Calculations on hexafluorobutadiene adsorbed on fluorinated β-Ga2O3(010), with 2.9 terminal F and 8.7 bridging F per nm² (coverage 0.73 per nm², intact) with rev-vdW-DF2//r2SCAN+rVV10 (remark: not checked against measurements; the surface is metastable, as it has a lower form) yield an adsorption energy, defined as E(adsorbate/surface) − E(surface) − E(free adsorbate) of -0.64 eV.

Calculations on Mn on Si's site in 4H-SiC (space group P63mc) (4H polytype, charge -2, spin 5/2, on the hexagonal site of Si, about C3v symmetry, nucleus: Mn with 4 C at 2.06 to 2.07 Å, part of the defect and with the most spin) with HSE06 (remark: not checked against measurements) yield a nuclear quadrupole coupling constant of ⁵⁵Mn of 2.64 MHz and an asymmetry parameter η of 0.00.

With RPBE, we obtain for the Al vacancy on Al/Cu-terminated D513 Cu2Al3(10-10) (ideal cut, lowest-energy termination) (remark: the same calculation in r2SCAN missed its lab check on pure metals' adatoms; its lowest form is Cu vacancy plus Cu on Al's site; a lower form of the defect may exist; this ideal face wouldn't be stable in equilibrium) a diffusion barrier Em along [010] of 1.03 eV, an activation energy Q for [010] diffusion, formation plus migration, at exact stoichiometry and 300 °C of 1.35 eV, a migration energy barrier Em along [010] with respect to the path's lowest metastable configuration of 0.56 eV, a barrier height for migration crosswise to [010] of 1.72 eV, an activation energy for diffusion perpendicular to [010] (formation + migration), stoichiometric crystal at 300 °C of 2.03 eV and a ΔE_mig (⊥ [010], relative to lowest metastable state on path) of 1.24 eV.

Calculations on Al on Hf's site next to Si on Hf's site in HfO2 (space group Pca21) (charge -3, C1 symmetry, local vibrational mode: the 2nd highest of 2) with HSE06 at r2SCAN's lattice (remark: its lab check passed, but had no case like this; may lie within the host's longitudinal optical band) yield a harmonic wavenumber of 830 1/cm.

With PBE0-D3(BJ), we obtain for gaseous W(NtBu)2H(NMe2) a r_min(W–N), centre to ligand of 1.751 Å, a max. W-N bond length (central atom to ligand) of 1.945 Å, a r(W-H) between the central atom and the ligand of 1.721 Å, an IAO charge on the central W of 1.32 e and a q_Bader(W), central atom of 2.35 e.

Calculations on amorphous indium gallium oxide (In:Ga = 1:5 in atomic ratio) with interstitial hydrogen (charge -1, with H bonded to Ga at 1.74 Å, In at 1.95 Å, and 2.43 Å from the nearest O) with r²SCAN (remark: a learned potential made the glass; this method's wavenumbers just missed their lab check) yield a largest harmonic wavenumber of the hydrogen vibrations of 1276 1/cm and a Bader atomic charge of H of -0.46 e.

Calculations on the gas-phase EI fragmentation pathway NH2OH + e⁻ → [NH2]⁺ + OH + 2e⁻ (parent molecule: hydroxylamine) with r2SCAN-D4//ωB97X-D3(BJ) yield a thermochemical reaction threshold ΔE(0 K) of 13.52 eV.

With HSE06 on r2SCAN geometries, we obtain for an O atom (bonded to 3 In and 1 Zn; 3.22 Å from the defect) at interstitial H (charge -1; as a hydroxyl; nearest metals In at 2.7 Å, In at 2.8 Å, In at 2.9 Å, Ga at 2.9 Å and Ga at 2.9 Å) in amorphous In-Ga-Zn oxide (In:Ga:Zn = 2:1:1) (remark: such values missed their lab check; a learned potential made the glass; metals trap two of the electrons, and in HSE06 such forms are almost never as stable as charge +1; includes a lasting rearrangement of the glass) a NQCC C_Q for ¹⁷O of 1.66 MHz.

With r2SCAN-D4/SMD//B3LYP-D4, we obtain for the aqueous cleavage of the Si-N bond of Si(NH2)-NH at a corner of the cage Si4(NH)6, whose other corners bear H (a cluster model of silicon nitride) by water (3 further explicit waters, in pure water, an alternative to the lowest path found, direct path with no adduct) (remark: this method missed its lab check; ωB97M-V's Si-N barriers are far below those from measured etch rates) a Gibbs free energy barrier at 25 °C (largest rise from the reactants or any preceding minimum) of 74.6 kJ mol⁻¹.

Calculations on NF3 adsorbed on amorphous Al2O3 with 7.2 OH per nm² (coverage 0.90 per nm², intact) with RPBE-D3//r2SCAN+rVV10 (remark: not checked against measurements; one small patch, and a learned potential made the glass; the surface is metastable, as it has a lower form) yield an adsorption energy, defined as E(adsorbate/surface) − E(surface) − E(free adsorbate) of -0.17 eV.

Calculations on the gas-phase reaction Ru(CO)3(tBu-dad) → Ru(CO)3 + tBu-dad (tBu-dad: 1,4-di-tert-butyl-1,4-diazabutadiene) with r2SCAN-D4//PBE0-D3(BJ) (remark: not checked against measurements; the program warned about an electronic state) yield a BDE_298 of 286.4 kJ mol⁻¹.

Calculations on randomly placed interstitial B atoms in Cu (space group Fm-3m) (2.9 per 100 lattice sites) with PBEsol yield a shortest B–B distance of 1.74 Å, a d_min(B–Cu) of 1.91 Å and a shortest Cu–Cu distance of 2.30 Å.

Calculations on a Ga antisite on the N site (Ga_N) in GaN (charge +3, spin 1/2, about Cs symmetry, nucleus: N with 4 Ga at 1.85 to 1.97 Å, 3.49 Å from the atom with the most spin, mean of 2 alike) with PBEsol on HSE06 geometries (remark: this charge is never the stable one) yield a ¹⁴N Fermi contact hyperfine constant of 5.79 MHz, an axial part b of the ¹⁴N hyperfine interaction (A∥ = a_iso + 2b) of 1.47 MHz, a quadrupolar coupling constant CQ for nitrogen-14 of 0.66 MHz and a net spin within the atom's Voronoi cell of 0.031 electrons.

With r2SCAN+rVV10, we obtain for non-polar orthorhombic (Pbcn) HfO2 with Y on 6.25% of the cation sites, Ce on 3.12% of the cation sites and compensating vacancies on 1.56% of the O sites (stress-free, one quasi-random Hf29Y2CeO63 cell) (remark: not checked against measurements) a ΔE relative to the polar Pca2_1 phase of 93.8 meV per formula unit.

Calculations on Nb2Se (space group C2/m) (r2SCAN structure, axes b < c < a) with PBEsol + Boltzmann transport with a constant mean free path (remark: not checked against measurements) yield an orbital magnetoresistance with the field perpendicular to the current (three-axis average, field × mean free path = 100 T nm) of 3.9 %, an orbital magnetoresistance with the field perpendicular to the current (three-axis average, field × mean free path = 1000 T nm) of 94 %, a longitudinal orbital magnetoresistance Δρ/ρ at Bℓ = 100 T nm, averaged over three axes of 1.8 % and a longitudinal orbital magnetoresistance Δρ/ρ at Bℓ = 1000 T nm, averaged over three axes of 39 %.

With PBEsol, we obtain for wurtzite GaN doped with Hf (12.5% of cation sites), charge-compensated by cation vacancies (4.17% of cation sites) (stress-free, one quasi-random Ga40Hf6N48 cell) (remark: not checked against measurements) a vL along c at constant D of 6.55 km s⁻¹.

With r2SCAN+rVV10, we obtain for polar orthorhombic (Pca21) Hf0.5Zr0.5O2 with Y on 6.25% of the cation sites and Ta on 6.25% of the cation sites (stress-free, one quasi-random Hf14Zr14Y2Ta2O64 cell) an effective CN of Y of 6.8, an average bond length of Y of 2.258 Å, an effective CN of Hf of 6.7, an average bond length of Hf of 2.133 Å, an effective CN of Zr of 6.7 and an average bond length of Zr of 2.146 Å.

Calculations on the aqueous conversion of [Ni(NH3)2(OH)(H2O)3]⁺ (octahedral, triplet) to [Ni(NH3)2(OH)(H2O)2]⁺ (square pyramidal, triplet) (balanced by liquid water) with ωB97M-V/SMD//B3LYP-D4 with no outer waters (remark: not checked against measurements) yield a standard Gibbs free energy change at 25 °C of 5.5 kJ mol⁻¹.

Calculations on ZrO2 in the monoclinic P21/c phase, Sc substituting on 3.12% of cation sites and Cl on 1.56% of anion sites (stress-free, one quasi-random Zr31ScO63Cl cell) with HSE06 (remark: not checked against measurements) yield a theoretical energy band gap (counting any defect levels) of 5.25 eV.

Calculations on gaseous BClI⁻ (singlet, anion of: chloroiodoboron) with ωB97X-D3(BJ) yield a zero-point energy correction of 0.067 eV.

With RPBE on rescaled rev-vdW-DF2 geometries, we obtain for the Hf_Si defect 3.1 Å beneath the Ni-terminated (100) surface of δ-Ni2Si (axes b < a < c) (remark: the same calculation in rev-vdW-DF2 missed its lab check on pure metals; metastable, as a structure with a displaced host atom lies lower; reference state: metastable, as a structure with a displaced host atom lies lower) an energy change on moving the impurity to this site from an equivalent site 3.5 Å below the surface of -0.09 eV.

With LDA, we obtain for O-deficient, Mg-doped monoclinic HfO2 (P21/c), 3.12% of cation sites holding Mg and 1.56% of O sites empty for charge neutrality (stress-free, one quasi-random Hf31MgO63 cell) a mean static k value at fixed strain of 17.1, a lowest principal low-frequency permittivity at constant strain, electronic plus ionic of 14.1, an intermediate principal static dielectric constant at constant strain of 17.8 and a highest principal static k value at fixed strain of 19.4.

With ωB97M-V//ωB97X-D3(BJ), we obtain for gaseous GeOBr (name: bromooxogermanium) (remark: not checked against measurements; spin-contaminated) a vertical ionization potential of 10.20 eV.

Calculations on the aqueous cleavage of the Si-Si bond of SiH(OSiH3)2-SiH3 (a cluster model of silicon's native oxide) by HF (3 further explicit waters, etchant at 1 mol/L, associative path) with ωB97M-V/C-PCM//B3LYP-D4 (remark: this method missed its lab check) yield a ΔG of the reactant complex vs. separated reactants (25 °C) of 41.0 kJ mol⁻¹, a G(TS1) − ΣG(isolated reactants) at 25 °C (Si–F bond formation and 2 H transfers) of 60.1 kJ mol⁻¹, a ΔG for forming the first intermediate, an adduct, from the separate reactants at 25 °C of 57.9 kJ mol⁻¹, a ΔG(separated reactants → TS2) for Si–Si bond cleavage at 25 °C of 104.9 kJ mol⁻¹, a second-intermediate free energy referenced to the free reactants (bond broken, entering group bonded to the centre, 25 °C) of 77.4 kJ mol⁻¹ and a Gibbs free energy of the product complex relative to the separated reactants at 25 °C of -102.2 kJ mol⁻¹.